First-principles data

Formula & Symmetry & Method & Computed band-gap energy [eV] \\
\hline
monoclinic IrCrO4 & P2/c & r2SCAN+U & 0.00 \\
Ba2LaF8 & I4/mmm & HSE & 0.00 \\